Relaxed structures from a DFT study of Zr on C's site at the intrinsic stacking fault on (111) in C (Fd-3m)

They can include metastable forms, forms that only their symmetry keeps from distorting, and reference structures, such as a clean host or a free molecule. Many lattices were held, and may come from another functional. Learned potentials proposed many of the starting structures, and made any amorphous part.

A periodic cell with the fault and a point defect at one site (263 C and 1 Zr atoms), relaxed in r2SCAN:
264
Lattice="7.5537 -4.3611 0 0 8.7223 0 0 0 22.6721" pbc="T T T"
C 3.768 -2.175 1.526
C 6.282 -2.172 1.526
C 2.532 0.007 1.526
C 5.036 0 1.528
C 1.272 2.189 1.526
C 3.786 2.186 1.526
C 6.294 2.165 1.526
C 0 4.351 1.526
C 2.518 4.361 1.528
C 5.022 4.368 1.526
C 1.26 6.526 1.526
C 0 0 1.659
C 5.029 -2.903 2.04
C 1.263 -0.729 2.049
C 3.778 -0.725 2.044
C 6.293 -0.727 2.044
C 0 1.458 2.049
C 2.525 1.458 2.04
C 5.037 1.451 2.044
C 1.262 3.634 2.044
C 3.776 3.636 2.044
C 6.291 3.632 2.049
C 0 5.807 2.04
C 2.517 5.813 2.045
C 5.033 -2.906 3.582
C 1.274 -0.735 3.59
C 3.779 -0.727 3.586
C 6.294 -0.725 3.586
C 0 1.471 3.59
C 2.521 1.456 3.582
C 5.035 1.453 3.586
C 1.259 3.636 3.586
C 3.775 3.634 3.586
C 6.28 3.626 3.59
C 0 5.812 3.582
C 2.519 5.814 3.587
C 6.293 -3.633 4.094
C 2.523 -1.457 4.105
C 5.036 -1.453 4.098
C 1.261 0.728 4.094
C 3.777 0.727 4.098
C 6.294 0.727 4.098
C 0 2.914 4.105
C 2.518 2.908 4.098
C 5.031 2.905 4.105
C 1.259 5.088 4.098
C 3.777 5.088 4.098
C 0 7.266 4.094
C 6.294 -3.634 5.636
C 2.521 -1.455 5.641
C 5.036 -1.454 5.638
C 1.26 0.727 5.636
C 3.777 0.727 5.638
C 6.295 0.727 5.638
C 0 2.911 5.641
C 2.518 2.908 5.638
C 5.033 2.906 5.641
C 1.259 5.089 5.638
C 3.777 5.088 5.638
C 0 7.268 5.635
C 0 0 6.148
C 3.778 -2.181 6.153
C 6.295 -2.18 6.151
C 2.518 0 6.151
C 5.036 0 6.151
C 1.259 2.181 6.151
C 3.776 2.18 6.153
C 6.294 2.181 6.151
C 0 4.363 6.153
C 2.518 4.361 6.151
C 5.036 4.361 6.151
C 1.259 6.542 6.151
C 3.778 -2.181 7.691
C 6.295 -2.18 7.69
C 0 0 7.689
C 2.518 0 7.69
C 5.036 0 7.69
C 1.259 2.181 7.69
C 3.776 2.18 7.691
C 6.295 2.181 7.69
C 0 4.362 7.691
C 2.518 4.361 7.69
C 5.036 4.361 7.69
C 1.259 6.542 7.69
C 5.037 -2.908 8.204
C 1.259 -0.727 8.203
C 3.777 -0.727 8.204
C 6.295 -0.726 8.204
C 0 1.454 8.203
C 2.518 1.454 8.204
C 5.036 1.454 8.203
C 1.259 3.635 8.204
C 3.777 3.634 8.204
C 6.295 3.635 8.203
C 0 5.815 8.204
C 2.518 5.815 8.204
C 5.037 -2.908 9.742
C 1.259 -0.727 9.741
C 3.777 -0.727 9.741
C 6.295 -0.727 9.741
C 0.001 1.454 9.741
C 2.518 1.454 9.741
C 5.036 1.454 9.741
C 1.26 3.635 9.741
C 3.777 3.634 9.741
C 6.295 3.634 9.741
C 0 5.815 9.741
C 2.519 5.815 9.741
C 6.296 -3.634 10.258
C 2.518 -1.454 10.258
C 5.036 -1.454 10.259
C 1.259 0.727 10.258
C 3.777 0.727 10.258
C 6.295 0.727 10.258
C 0.001 2.908 10.258
C 2.518 2.907 10.258
C 5.036 2.908 10.258
C 1.259 5.088 10.258
C 3.777 5.088 10.258
C 0 7.269 10.258
C 6.295 -3.634 11.819
C 2.518 -1.454 11.819
C 5.036 -1.454 11.819
C 1.259 0.727 11.819
C 3.777 0.727 11.819
C 6.295 0.727 11.819
C 0.001 2.907 11.819
C 2.518 2.907 11.819
C 5.036 2.907 11.819
C 1.259 5.088 11.819
C 3.777 5.088 11.819
C 0.001 7.269 11.819
C 5.037 -2.908 12.34
C 1.259 -0.727 12.34
C 3.777 -0.727 12.34
C 6.295 -0.727 12.34
C 0.001 1.453 12.34
C 2.518 1.454 12.34
C 5.036 1.454 12.34
C 1.26 3.634 12.34
C 3.777 3.634 12.34
C 6.295 3.634 12.34
C 0 5.815 12.34
C 2.518 5.815 12.34
C 5.037 -2.908 13.901
C 1.259 -0.727 13.9
C 3.777 -0.727 13.9
C 6.295 -0.727 13.9
C 0.001 1.453 13.9
C 2.518 1.454 13.901
C 5.037 1.454 13.9
C 1.26 3.634 13.9
C 3.778 3.634 13.9
C 6.296 3.635 13.9
C 0.001 5.815 13.901
C 2.518 5.815 13.9
C 6.296 -3.635 14.419
C 2.517 -1.453 14.417
C 5.037 -1.454 14.418
C 1.259 0.726 14.419
C 3.777 0.727 14.418
C 6.295 0.727 14.418
C 0.001 2.906 14.416
C 2.518 2.907 14.418
C 5.038 2.908 14.417
C 1.26 5.088 14.418
C 3.778 5.088 14.418
C 0.001 7.269 14.419
C 6.296 -3.635 15.958
C 2.517 -1.453 15.952
C 5.036 -1.454 15.955
C 1.259 0.726 15.958
C 3.778 0.727 15.955
C 6.296 0.726 15.955
C 0.001 2.905 15.952
C 2.52 2.908 15.955
C 5.039 2.908 15.952
C 1.259 5.087 15.955
C 3.777 5.088 15.955
C 0.001 7.269 15.958
C 3.773 -2.178 16.464
C 6.296 -2.182 16.469
C 0.001 0 16.475
C 2.518 0 16.469
C 5.037 0 16.469
C 1.259 2.18 16.469
C 3.782 2.183 16.464
C 6.296 2.181 16.469
C 0.001 4.355 16.464
C 2.519 4.361 16.469
C 5.038 4.361 16.469
C 1.259 6.543 16.469
C 3.769 -2.175 17.997
C 6.292 -2.18 18.009
C 0.001 0 18.022
C 2.521 0.003 18.009
C 5.037 0 18.007
C 1.264 2.181 18.009
C 3.787 2.186 17.997
C 6.297 2.177 18.009
C 0.001 4.35 17.997
C 2.519 4.361 18.007
C 5.034 4.364 18.009
C 1.258 6.538 18.009
C 5.019 -2.897 18.505
C 1.259 -0.727 18.531
C 3.775 -0.724 18.52
C 6.294 -0.731 18.52
C 0.001 1.453 18.531
C 2.537 1.464 18.505
C 5.041 1.454 18.52
C 1.261 3.63 18.52
C 3.78 3.638 18.52
C 6.296 3.634 18.531
C 0.001 5.794 18.505
C 2.514 5.816 18.52
C 4.995 -2.884 20.029
C 2.56 1.477 20.029
C 0.001 5.767 20.029
C 1.279 -0.738 20.081
C 3.777 -0.718 20.062
C 6.288 -0.732 20.062
C 5.045 1.45 20.062
C 0.001 1.476 20.08
C 1.268 3.629 20.062
C 3.778 3.643 20.062
C 6.276 3.623 20.081
C 2.511 5.811 20.062
C 6.211 -3.586 20.559
C 2.525 -1.457 20.586
C 5.02 -1.438 20.577
C 3.8 0.733 20.577
C 6.29 0.704 20.577
C 1.344 0.776 20.559
C 0.001 2.914 20.586
C 2.536 2.923 20.577
C 5.031 2.904 20.586
C 1.265 5.065 20.577
C 3.755 5.094 20.577
C 0.001 7.171 20.56
C 5.929 -3.423 22.063
C 2.512 -1.45 22.128
C 4.994 -1.402 22.136
C 3.844 0.737 22.136
C 6.271 0.664 22.136
C 1.626 0.939 22.063
C 0.001 2.9 22.128
C 5.043 2.911 22.128
C 2.561 2.96 22.136
C 1.283 5.025 22.136
C 3.711 5.099 22.136
C 0.001 6.846 22.064
Zr 0.001 0 22.227
C 6.223 -2.116 22.648
C 2.611 0.03 22.648
C 5.037 0 22.648
C 6.275 2.086 22.648
C 1.332 2.246 22.648
C 2.519 4.361 22.648
C 4.944 4.391 22.648
C 1.28 6.447 22.648
C 3.754 -2.167 22.65
C 3.801 2.194 22.65
C 0 4.334 22.65

A periodic cell with the fault and a point defect at one site (263 C and 1 Zr atoms), relaxed in r2SCAN:
264
Lattice="7.5537 -4.3611 0 0 8.7223 0 0 0 22.6721" pbc="T T T"
Zr 7.187 4.149 0.127
C 3.778 -2.168 1.519
C 6.296 -2.174 1.526
C 2.534 0.008 1.536
C 5.044 0.008 1.52
C 1.274 2.19 1.536
C 3.794 2.19 1.519
C 6.326 2.173 1.53
C 0.012 4.355 1.519
C 2.529 4.364 1.521
C 5.045 4.392 1.53
C 1.266 6.539 1.526
C 0.083 0.047 1.947
C 5.042 -2.889 2.043
C 3.789 -0.717 2.043
C 6.305 -0.721 2.04
C 2.533 1.463 2.043
C 5.05 1.463 2.038
C 1.274 3.639 2.043
C 3.792 3.641 2.038
C 0.019 5.811 2.043
C 2.529 5.82 2.04
C 1.312 -0.728 2.135
C 0.025 1.5 2.135
C 6.313 3.644 2.145
C 5.047 -2.895 3.594
C 3.795 -0.72 3.594
C 6.308 -0.715 3.593
C 2.535 1.464 3.593
C 5.05 1.462 3.59
C 1.274 3.646 3.594
C 3.792 3.642 3.59
C 6.291 3.632 3.646
C 0.016 5.818 3.594
C 2.535 5.82 3.593
C 1.315 -0.742 3.651
C 0.015 1.51 3.651
C 6.304 -3.614 4.13
C 2.552 -1.457 4.139
C 5.051 -1.443 4.106
C 1.284 0.741 4.131
C 3.792 0.734 4.104
C 6.307 0.735 4.104
C 0.014 2.939 4.139
C 2.532 2.917 4.104
C 5.039 2.909 4.128
C 1.276 5.095 4.106
C 3.791 5.094 4.104
C 0.023 7.266 4.13
C 5.049 -1.446 5.649
C 3.79 0.734 5.648
C 6.306 0.735 5.648
C 2.531 2.915 5.647
C 1.273 5.096 5.649
C 3.79 5.094 5.648
C 6.304 -3.623 5.658
C 2.543 -1.454 5.664
C 1.277 0.737 5.658
C 0.013 2.929 5.664
C 5.041 2.91 5.659
C 0.015 7.27 5.658
C 3.794 -2.177 6.169
C 6.306 -2.169 6.168
C 0.013 0.007 6.164
C 2.534 0.005 6.167
C 5.048 0.007 6.16
C 1.272 2.192 6.167
C 3.786 2.185 6.165
C 6.305 2.185 6.165
C 0.012 4.374 6.169
C 2.53 4.368 6.16
C 5.045 4.367 6.165
C 1.275 6.546 6.168
C 3.79 -2.178 7.703
C 6.304 -2.174 7.702
C 0.01 0.005 7.7
C 2.529 0.005 7.701
C 5.045 0.005 7.699
C 1.269 2.188 7.701
C 3.784 2.184 7.701
C 6.303 2.185 7.701
C 0.009 4.37 7.703
C 2.527 4.366 7.699
C 5.044 4.366 7.701
C 1.27 6.545 7.702
C 5.045 -2.903 8.214
C 1.268 -0.723 8.212
C 3.787 -0.723 8.212
C 6.303 -0.721 8.213
C 0.009 1.459 8.212
C 2.526 1.458 8.213
C 5.043 1.458 8.212
C 1.268 3.64 8.212
C 3.785 3.638 8.212
C 6.303 3.639 8.211
C 0.009 5.82 8.214
C 2.528 5.819 8.213
C 5.042 -2.905 9.747
C 1.265 -0.724 9.746
C 3.784 -0.724 9.746
C 6.301 -0.723 9.746
C 0.006 1.457 9.746
C 2.524 1.457 9.747
C 5.041 1.457 9.746
C 1.265 3.638 9.746
C 3.782 3.637 9.746
C 6.301 3.637 9.746
C 0.006 5.819 9.747
C 2.524 5.817 9.746
C 6.3 -3.632 10.262
C 2.523 -1.451 10.262
C 5.041 -1.451 10.262
C 1.264 0.73 10.262
C 3.782 0.729 10.262
C 6.3 0.73 10.262
C 0.005 2.91 10.262
C 2.523 2.91 10.262
C 5.041 2.91 10.261
C 1.264 5.091 10.262
C 3.782 5.09 10.262
C 0.005 7.272 10.262
C 6.297 -3.634 11.819
C 2.52 -1.453 11.819
C 5.038 -1.453 11.819
C 1.261 0.727 11.819
C 3.779 0.728 11.819
C 6.296 0.728 11.819
C 0.002 2.908 11.819
C 2.52 2.908 11.819
C 5.037 2.908 11.819
C 1.261 5.089 11.819
C 3.779 5.089 11.819
C 0.002 7.27 11.819
C 5.037 -2.907 12.339
C 1.26 -0.727 12.338
C 3.778 -0.726 12.338
C 6.296 -0.727 12.338
C 0.001 1.453 12.338
C 2.519 1.454 12.339
C 5.037 1.454 12.339
C 1.26 3.634 12.338
C 3.778 3.634 12.339
C 6.296 3.634 12.339
C 0.001 5.815 12.339
C 2.519 5.815 12.338
C 7.551 -2.91 13.895
C 3.774 -0.728 13.895
C 6.292 -0.729 13.895
C 2.515 1.452 13.896
C 5.033 1.452 13.896
C 7.551 1.452 13.896
C 1.257 3.632 13.895
C 3.774 3.633 13.895
C 6.292 3.632 13.896
C 2.515 5.813 13.895
C 5.033 5.813 13.896
C 1.256 7.994 13.894
C 5.032 -1.455 14.41
C 7.551 -1.458 14.409
C 1.255 0.724 14.411
C 3.773 0.725 14.412
C 6.291 0.724 14.411
C 2.515 2.905 14.411
C 5.032 2.905 14.411
C 7.55 2.906 14.412
C 1.256 5.085 14.411
C 3.773 5.086 14.411
C 6.291 5.085 14.412
C 2.513 7.268 14.409
C 5.028 -1.456 15.943
C 7.548 -1.461 15.94
C 1.253 0.723 15.946
C 3.771 0.724 15.946
C 6.288 0.721 15.945
C 2.512 2.903 15.945
C 5.03 2.904 15.944
C 7.547 2.904 15.946
C 1.253 5.082 15.943
C 3.769 5.085 15.944
C 6.288 5.084 15.946
C 2.509 7.267 15.94
C 7.547 -0.012 16.449
C 3.763 6.542 16.449
C 6.287 -2.185 16.454
C 2.51 -0.003 16.456
C 5.028 -0.004 16.457
C 1.253 2.176 16.456
C 3.772 2.177 16.457
C 6.287 2.176 16.456
C 2.511 4.356 16.457
C 5.028 4.356 16.456
C 7.547 4.357 16.46
C 1.252 6.537 16.454
C 6.281 -2.185 17.987
C 2.509 -0.003 17.992
C 5.025 -0.005 17.995
C 7.545 -0.019 17.978
C 1.252 2.174 17.992
C 3.77 2.176 17.993
C 6.285 2.17 17.991
C 2.508 4.354 17.995
C 5.022 4.358 17.991
C 7.545 4.356 17.999
C 1.249 6.531 17.987
C 3.756 6.543 17.978
C 7.544 -2.91 18.507
C 3.763 -0.728 18.505
C 6.284 -0.737 18.502
C 5.026 1.447 18.508
C 7.545 1.422 18.478
C 2.513 1.451 18.503
C 1.251 3.622 18.505
C 3.767 3.629 18.508
C 6.285 3.628 18.509
C 2.504 5.81 18.502
C 5.004 5.823 18.478
C 1.252 7.988 18.507
C 7.539 -2.904 20.044
C 3.762 -0.724 20.048
C 6.28 -0.737 20.044
C 2.511 1.45 20.038
C 5.025 1.444 20.049
C 7.546 1.406 19.989
C 1.254 3.619 20.048
C 3.763 3.63 20.049
C 2.502 5.807 20.044
C 4.99 5.832 19.989
C 1.255 7.981 20.044
C 6.281 3.626 20.05
C 6.232 -3.589 20.501
C 0.008 7.191 20.502
C 7.545 -1.458 20.567
C 5.01 -1.442 20.555
C 1.257 0.725 20.567
C 3.765 0.726 20.569
C 6.283 0.704 20.551
C 2.511 2.897 20.569
C 5.026 2.902 20.559
C 1.256 5.06 20.554
C 3.751 5.089 20.551
C 2.51 7.263 20.567
C 6.002 -3.385 21.938
C 0.07 6.89 21.938
C 7.547 -1.454 22.117
C 4.994 -1.399 22.122
C 3.782 0.733 22.127
C 6.276 0.675 22.112
C 1.354 0.782 22.08
C 2.526 2.909 22.127
C 5.035 2.907 22.095
C 1.286 5.025 22.122
C 3.723 5.097 22.112
C 2.514 7.263 22.117
C 3.76 -2.166 22.637
C 6.239 -2.106 22.614
C 2.521 0.007 22.64
C 5.013 0.01 22.636
C 6.303 2.089 22.599
C 1.267 2.179 22.64
C 3.78 2.182 22.64
C 0.005 4.339 22.637
C 2.516 4.337 22.636
C 4.961 4.414 22.599
C 1.297 6.456 22.614

A periodic cell with the fault and a point defect at one site (263 C and 1 Zr atoms), relaxed in r2SCAN:
264
Lattice="7.5537 -4.3611 0 0 8.7223 0 0 0 22.6721" pbc="T T T"
Zr 0.368 -0.212 0.126
C 3.761 -2.171 1.518
C 6.281 -2.171 1.535
C 2.51 0.031 1.529
C 5.026 0.003 1.519
C 7.543 -0.006 1.518
C 1.259 2.187 1.525
C 3.777 2.193 1.518
C 6.29 2.179 1.525
C 2.511 4.369 1.519
C 5.021 4.369 1.534
C 1.229 6.534 1.529
C 7.472 -4.313 1.946
C 5.021 -2.899 2.042
C 3.763 -0.72 2.037
C 6.281 -0.722 2.042
C 7.536 1.449 2.042
C 2.513 1.472 2.042
C 5.027 1.459 2.039
C 1.25 3.64 2.039
C 3.766 3.644 2.042
C 2.505 5.824 2.037
C 7.529 -2.861 2.134
C 1.242 -0.717 2.144
C 6.243 3.633 2.134
C 5.019 -2.898 3.592
C 1.264 -0.729 3.645
C 3.763 -0.719 3.589
C 6.281 -0.715 3.593
C 2.508 1.466 3.593
C 5.02 1.459 3.592
C 7.539 1.457 3.593
C 1.247 3.646 3.592
C 3.76 3.64 3.593
C 2.505 5.824 3.589
C 7.54 -2.851 3.65
C 6.24 3.619 3.65
C 6.271 -3.62 4.13
C 2.516 -1.452 4.127
C 5.023 -1.444 4.103
C 7.541 -1.423 4.138
C 1.251 0.747 4.129
C 3.764 0.733 4.103
C 6.279 0.734 4.105
C 2.504 2.918 4.105
C 5.003 2.904 4.138
C 7.533 2.905 4.128
C 1.248 5.096 4.103
C 3.763 5.095 4.103
C 5.025 -1.446 5.646
C 3.766 0.732 5.647
C 6.283 0.734 5.648
C 2.506 2.915 5.648
C 1.249 5.096 5.647
C 3.765 5.094 5.646
C 6.278 -3.624 5.658
C 2.514 -1.451 5.658
C 7.543 -1.432 5.663
C 1.252 0.738 5.657
C 5.012 2.907 5.664
C 7.541 2.909 5.657
C 7.543 -4.354 6.163
C 3.77 -2.176 6.164
C 6.283 -2.169 6.166
C 2.51 0.006 6.164
C 5.025 0.006 6.159
C 7.543 0.013 6.168
C 1.249 2.192 6.167
C 3.761 2.184 6.168
C 6.28 2.184 6.167
C 2.508 4.368 6.159
C 5.021 4.366 6.166
C 1.251 6.546 6.164
C 7.546 -4.356 7.699
C 3.771 -2.177 7.7
C 6.286 -2.174 7.7
C 2.512 0.004 7.7
C 5.028 0.005 7.698
C 7.546 0.009 7.702
C 1.252 2.187 7.701
C 3.766 2.183 7.702
C 6.286 2.184 7.701
C 2.51 4.366 7.698
C 5.026 4.366 7.7
C 1.252 6.545 7.7
C 5.029 -2.903 8.213
C 7.547 -2.902 8.21
C 1.253 -0.723 8.21
C 3.771 -0.723 8.211
C 6.288 -0.721 8.211
C 2.51 1.458 8.214
C 5.027 1.457 8.212
C 7.547 1.459 8.214
C 1.252 3.64 8.212
C 3.769 3.638 8.211
C 6.287 3.638 8.211
C 2.512 5.819 8.211
C 5.032 -2.905 9.746
C 7.549 -2.905 9.745
C 1.255 -0.724 9.745
C 3.773 -0.725 9.745
C 6.29 -0.723 9.745
C 2.513 1.456 9.746
C 5.031 1.456 9.745
C 7.55 1.457 9.746
C 1.255 3.638 9.745
C 3.772 3.637 9.745
C 6.29 3.637 9.745
C 2.514 5.817 9.745
C 6.291 -3.632 10.261
C 2.515 -1.452 10.261
C 5.033 -1.452 10.261
C 7.55 -1.451 10.261
C 1.255 0.729 10.261
C 3.773 0.729 10.261
C 6.291 0.729 10.261
C 2.514 2.909 10.261
C 5.032 2.909 10.261
C 7.55 2.91 10.261
C 1.256 5.091 10.261
C 3.774 5.09 10.261
C 6.295 -3.634 11.818
C 2.518 -1.454 11.818
C 5.036 -1.454 11.818
C 1.259 0.727 11.818
C 3.777 0.727 11.818
C 6.295 0.727 11.818
C 0 2.908 11.818
C 2.518 2.908 11.818
C 5.036 2.908 11.818
C 1.259 5.088 11.818
C 3.777 5.088 11.818
C 0 7.269 11.818
C 5.036 -2.908 12.338
C 1.26 -0.727 12.338
C 3.778 -0.727 12.338
C 6.295 -0.727 12.338
C 0.001 1.453 12.337
C 2.519 1.453 12.338
C 5.036 1.454 12.337
C 1.259 3.634 12.337
C 3.777 3.634 12.337
C 6.296 3.634 12.337
C 0.001 5.815 12.338
C 2.519 5.815 12.338
C 5.039 -2.909 13.895
C 1.263 -0.729 13.895
C 3.781 -0.729 13.894
C 6.298 -0.729 13.894
C 0.004 1.451 13.894
C 2.522 1.452 13.895
C 5.04 1.452 13.894
C 1.263 3.632 13.894
C 3.781 3.633 13.894
C 6.299 3.633 13.893
C 0.004 5.813 13.895
C 2.522 5.813 13.894
C 6.3 -3.637 14.41
C 2.523 -1.456 14.41
C 5.04 -1.456 14.41
C 1.264 0.724 14.411
C 3.782 0.724 14.41
C 6.299 0.724 14.41
C 0.004 2.903 14.408
C 2.523 2.905 14.41
C 5.042 2.906 14.408
C 1.264 5.085 14.41
C 3.781 5.086 14.411
C 0.005 7.266 14.411
C 6.303 -3.638 15.945
C 2.526 -1.458 15.943
C 5.043 -1.458 15.944
C 1.267 0.722 15.945
C 3.786 0.724 15.943
C 6.302 0.721 15.942
C 0.007 2.9 15.939
C 2.527 2.905 15.942
C 5.046 2.905 15.939
C 1.267 5.082 15.943
C 3.784 5.085 15.945
C 0.008 7.264 15.945
C 3.792 2.181 16.448
C 0.008 4.348 16.448
C 3.784 -2.184 16.456
C 6.302 -2.186 16.455
C 0.009 -0.005 16.459
C 2.527 -0.005 16.455
C 5.044 -0.005 16.456
C 1.268 2.176 16.453
C 6.303 2.176 16.453
C 2.527 4.357 16.456
C 5.045 4.358 16.455
C 1.268 6.537 16.455
C 3.785 -2.185 17.992
C 6.303 -2.187 17.991
C 0.009 -0.005 17.998
C 2.533 -0.004 17.99
C 5.047 -0.007 17.993
C 1.274 2.176 17.986
C 3.799 2.182 17.977
C 6.306 2.17 17.986
C 0.01 4.342 17.977
C 2.53 4.356 17.993
C 5.046 4.358 17.991
C 1.27 6.531 17.99
C 5.042 -2.91 18.502
C 1.27 -0.733 18.508
C 3.788 -0.733 18.507
C 6.304 -0.739 18.504
C 5.051 1.449 18.501
C 0.011 1.451 18.506
C 2.551 1.461 18.476
C 1.271 3.624 18.501
C 3.792 3.633 18.504
C 6.302 3.627 18.506
C 0.01 5.783 18.477
C 2.529 5.808 18.507
C 5.044 -2.912 20.037
C 1.275 -0.735 20.049
C 3.792 -0.731 20.049
C 6.301 -0.742 20.047
C 5.053 1.445 20.043
C 0.016 1.457 20.043
C 2.565 1.471 19.988
C 1.275 3.624 20.043
C 3.794 3.637 20.047
C 6.3 3.62 20.044
C 0.009 5.766 19.988
C 2.53 5.805 20.049
C 3.804 0.727 20.55
C 1.324 0.772 20.5
C 7.547 2.83 20.5
C 1.272 5.065 20.55
C 6.298 -3.636 20.566
C 2.529 -1.459 20.558
C 5.044 -1.464 20.568
C 6.299 0.699 20.553
C 0.01 2.903 20.566
C 2.545 2.919 20.553
C 5.045 2.902 20.566
C 3.79 5.087 20.568
C 1.553 0.976 21.937
C 7.485 2.529 21.937
C 6.201 -3.58 22.08
C 2.52 -1.454 22.094
C 5.029 -1.453 22.126
C 3.832 0.736 22.111
C 6.269 0.663 22.121
C 0.008 2.907 22.116
C 5.041 2.902 22.116
C 2.56 2.962 22.121
C 1.28 5.037 22.111
C 3.773 5.094 22.126
C 3.775 -2.179 22.638
C 6.288 -2.182 22.639
C 5.039 -0.025 22.634
C 7.55 -0.022 22.636
C 2.594 0.052 22.598
C 6.258 2.094 22.613
C 3.795 2.195 22.636
C 1.316 2.255 22.613
C 2.542 4.371 22.635
C 5.034 4.368 22.639
C 1.252 6.45 22.598
